Simulation summary

Nb2WO8 (space group P21/m) | r2SCAN+rVV10 | K0: 168 GPa
NaLa₁₀Ni₂Ru₈Si₈O (space group No. 38) | r2SCAN | enthalpy of formation: -0.87 eV per atom